bilayer of α-In2Se3-type Al2Se3 (fourfold side down) sliding from AbBcA BaAcB to AbBcA CbBaC stacking, stacking listed bottom to top, anions in uppercase by LDA (remark: not checked against measurements; rough, as the gap is nearly or fully closed) => Δ(V_vac,top − V_vac,bottom) 15.2 mV, switchable 2D polarization (half the absolute change in out-of-plane dipole moment per unit area) 0.067 pC/m, peak interlayer shear stress (out of AbBcA BaAcB stacking) 279 MPa